Sn6Se5Te (space group P-3m1) by DFT-PBEsol => enthalpy of formation -0.42 eV per atom
CdSbS2Cl (space group C2/m) by SOGGA => enthalpy of formation -0.60 eV per atom
Hf2SnSe6 (space group R-3) by rev-vdW-DF2 => enthalpy of formation -0.96 eV per atom
Tl2Ni3Se4 (space group Fmmm) by DFT-PBEsol => enthalpy of formation -0.29 eV per atom
YInOS2 (space group P4/nmm) by DFT (r2SCAN) => enthalpy of formation -2.11 eV per atom
NaN3 (space group R-3m) by DFT (LDA) => enthalpy of formation -0.32 eV per atom [experiment: formation enthalpy 21.71 kJ/mol (298 K)]
Pt4Cd3Al (space group I4/mmm) by SevenNet-0 (machine-learned potential) => enthalpy of formation -0.47 eV per atom
TiV5Cr2 (space group I4/mmm) by hybrid DFT (HSE06) => enthalpy of formation 0.32 eV per atom
HfSn2SSe5 (space group P3m1) by DFT (LDA) (remark: doubtful: it includes the strain energy of another functional's geometry) => enthalpy of formation -0.71 eV per atom
ZrPdSi (space group P-62m) by PET-OMat-S (machine-learned potential) => enthalpy of formation -0.96 eV per atom
Na4ZnP2 (space group R-3m) by DFT (LDA) (remark: doubtful: it includes the strain energy of another functional's geometry) => enthalpy of formation -0.38 eV per atom
Ba2IrAu (space group R3m) by PET-OMat-S (machine-learned potential) => enthalpy of formation -0.30 eV per atom
TiRhCo2 (space group P4/mmm) by mBEEF (remark: doubtful: a missing or small moment may come from starting with too little spin, or none) => enthalpy of formation -0.36 eV per atom
ordered CaTe0.75S0.25 (space group Pm-3m) by DFT (LDA) (remark: doubtful: it includes the strain energy of another functional's geometry) => enthalpy of formation -1.76 eV per atom
La2Ni4CuSi3 (space group P-4m2) by DFT (LDA) (remark: doubtful: it includes the strain energy of another functional's geometry) => enthalpy of formation -0.66 eV per atom
BaMgAg2P2O8 (space group P-3) by SevenNet-0 (machine-learned potential) => enthalpy of formation -2.15 eV per atom